ZrIr2Cu (space group #123), neutral Zr vacancy (V_{Zr}), 32-atom supercell
functional: DFT (r2SCAN)
average outward relaxation of the first-neighbor shell around the defect: -0.096 Å
maximum atomic displacement in the host lattice: 0.105 Å

In7P2As2Sb3 (space group #1), neutral In vacancy (V_{In}) (site 1 of 7), 28-atom supercell
functional: DFT (r2SCAN)
average outward relaxation of the first-neighbor shell around the defect: -0.308 Å
maximum atomic displacement in the host lattice: 0.684 Å

Ba3CaSe4 (space group P4/mmm), neutral Ca vacancy, 32-atom cell
functional: DFT (r2SCAN)
average outward relaxation of the first-neighbor shell around the defect: 0.294 Å
maximum atomic displacement in the host lattice: 0.316 Å

WMoCuAl5 (space group #123), neutral Mo vacancy (V_{Mo}), 32-atom supercell
functional: DFT (r2SCAN)
average outward relaxation of the first-neighbor shell around the defect: -0.015 Å
maximum atomic displacement in the host lattice: 0.139 Å